| Formula | Symmetry | Case | Theory | Remark | Surface energy [J/m2] |
|---|---|---|---|---|---|
| Ca2AlTaO6 | P21/c | (010) surface | r2SCAN | - | 1.56 |
| InGaTe3 | Cc | (110) surface | r2SCAN | may be polar | 0.39 |
| MgNb₄O₁₀ | P1, no. 1 | (111) surface | r2SCAN | may be polar | 1.20 |
| LaP7 | P21/c | (21-2) surface | r²SCAN+rVV10 | - | 0.87 |